We ran vdW-DF3-opt1 on Zn3BeSeTe3 (Cm, monoclinic) and found that its calculated band gap is 1.0 eV.
We ran GGA-PBEsol on BaHN (I4mm, tetragonal) and found that its static dielectric constant is 21.